First-principles data

alpha-Al2O3 (R-3c), Y on Al's site, neutral, averaged over directions by HSE06 (partly with r2SCAN force constants) + T-matrix and Boltzmann transport (remark: the same calculation in r2SCAN missed its lab check) => lattice thermal conductivity κL (300 K, 1e17 defects/cm³) 37.3 W m⁻¹ K⁻¹, κL at 300 K with 1 × 10¹⁸ defects/cm³ 37.1 W m⁻¹ K⁻¹, lattice thermal conductivity at 300 K for a defect concentration of 1 × 10¹⁹ cm⁻³ 35.1 W m⁻¹ K⁻¹, lattice thermal conductivity κL (300 K, 1e20 defects/cm³) 27.0 W m⁻¹ K⁻¹, kL (300 K, defect conc. 1e21 cm⁻³) 13.2 W m⁻¹ K⁻¹
orthorhombic Pca2_1 ZrO₂ with Gd and Ge on 12.5% and 6.25% of the cation sites and compensating V_O on 3.12% of the O sites, stress-free, one quasi-random Zr26Gd4Ge2O62 cell, single domain, axis 1 the long one and 3 along the polarization as counted from fluorite by PBEsol (remark: not checked against measurements; the polar phase is strongly distorted; functionals disagree widely) => piezoelectric stress constant e33 -0.74 C m⁻²